We ran DD-PBE0 on HSE06 geometries on a vacant zinc site adjacent to a copper dopant on a zinc site in wurtzite ZnO (charge -2, spin 1/2, about Cs symmetry, nucleus: Zn with 4 O at 1.88 to 2.01 Å, 3.16 Å from the atom with the most spin, mean of 2 alike) (remark: the isotropic part lacks core polarization) and found that its ⁶⁷Zn Fermi contact parameter a is -3.23 MHz and its ⁶⁷Zn anisotropic hyperfine constant b (A∥ = a + 2b) is -0.40 MHz.